| Crystal | Symmetry | Method | Formation energy [eV/atom] | lab value |
|---|---|---|---|---|
| VPdAs | P-62m | DFT-LDA | -0.3 | - |
| Ti₂CrSn₄ | Cmce, orthorhombic | r2SCAN meta-GGA | -0.2 | - |
| VO | C2/m | r2SCAN+U | -2.1 | VO (Fm-3m): formation enthalpy -100 kcal/mol (298 K) |
| MnGa3O6 | P1 | r2SCAN+U | -2.1 | - |
| lithium astatide (LiAt) | P6₃mc, hexagonal | r2SCAN+rVV10 | -1.1 | - |
| Y₂ZrGeTe₆ | C2/m, monoclinic | r2SCAN+rVV10 | -1.1 | - |
| MoCrRh₆ | P-6m2, hexagonal | r2SCAN meta-GGA | -0.2 | - |
| Cu₄ZnO₃ | R-3m, rhombohedral | r2SCAN meta-GGA | -0.7 | - |
| MnZr₂O₅ | Cmcm, orthorhombic | r2SCAN+U | -3.3 | - |
| Co11Ni2Pd3 | Pm-3m | r2SCAN meta-GGA | 0.1 | - |
| SiP2N4S | P3 | r2SCAN+rVV10 | -0.6 | - |
| LaZnSiSb | P-4m2, tetragonal | r2SCAN+rVV10 | -0.7 | - |